compound  system  method  remark  result
the reaction CH3C(C)CH2* → CH3C(C)CH* + H* on Mo(110)  -  rev-vdW-DF2  -  C-H distance in the transition state (breaking bond) 1.54 Å; magnitude of the transition state's imaginary frequency (rigid slab) 1076 cm-1; net Bader charge on the adsorbate in the transition state -1.43 e; zero-point correction to the forward barrier -0.15 eV
amorphous InGaZnO4  O atom (bonded to 2 Ga and 1 Zn; 3.43 Å from the defect) at interstitial H (charge +1; as a hydroxyl; nearest metals Ga at 2.5 Å, Zn at 2.5 Å, Zn at 2.7 Å, Ga at 2.7 Å and Ga at 2.8 Å)  r2SCAN  not checked against measurements; a learned potential made the glass; includes a lasting rearrangement of the glass; without the cell's charged background, about 0.2 eV higher per unit of positive charge; with the core hole its sign may differ  initial-state O 1s binding-energy shift (relative to its element's mean in the defect-free film) 0.41 eV; initial-state O 1s binding-energy shift (relative to the same atom without the defect) 0.04 eV
Ce-alloyed polar Pca2₁ HfO2 with Ce on 6.25% of cation sites  (001)-oriented film at -1% epitaxial strain, biaxial, one Hf30Ce2O64 special quasirandom structure, uniform switching through the t-phase  LDA  the same calculation in r2SCAN+rVV10 missed its lab check; real films switch at far lower fields  intrinsic coercive field from the path's steepest slope (forward) 16.5 MV/cm; intrinsic coercive field from the path's steepest slope (backward) 15.8 MV/cm
gaseous PtCl(CO)  name: carbonylchloroplatinum  ωB97X-D3(BJ)  -  Pt-Cl distance 2.251 Å; Pt-C distance 1.874 Å; C-Pt-Cl angle 180 degrees
α-cristobalite SiO2(101) with 4.9 single silanols per nm²  surface O atom (bonded to H, and to P of the adsorbate; accepting an H bond from O, donating an H bond to O; 1.4 Å above the adsorbate-free surface's top heavy atom) beside reacted PF5 (split into F4HOP (with OH from the slab, with no bond to the surface) and F (on Si)), coverage 0.61 per nm²  PBEsol ΔSCF on r²SCAN+rVV10 geometries  its lab check passed, but had no case like this; other products may be lower  core-level O 1s binding energy (from the vacuum level of the adsorbate-free surface, calibrated to one measured line) 539.42 eV; core-level O 1s binding-energy shift (relative to the substrate's own line) 1.47 eV
gaseous As(iPr)Cl  name: chloro(isopropyl)arsenic  ωB97M-V//ωB97X-D3(BJ)  not checked against measurements  adiabatic electron affinity 1.34 eV
gas-phase reaction ReCp(CO)2(SMe2) → ReCp(CO)(SMe2) + CO  -  ωB97M-V//PBE0-D3(BJ)  not checked against measurements  bond dissociation enthalpy at 298 K 266.7 kJ/mol; Gibbs energy of reaction at 298 K and 1 bar 217 kJ/mol; Gibbs energy of reaction at 500 K and 1 bar 183 kJ/mol; Gibbs energy of reaction at 700 K and 1 bar 149 kJ/mol
gaseous IrCl3(NH2)  name: amidotrichloroiridium  ωB97X-D3(BJ)  -  largest Cl-Ir-N angle 143 degrees